Simulation summary

tetragonal RbCsCl2 (P4/mmm), +2% biaxial (001) strain at constant perpendicular cell length | DFT (PBE) | lowest Γ-point phonon frequency excluding acoustic modes (imaginary reported as negative) 26.32 cm-1 | average high-frequency dielectric constant 2.614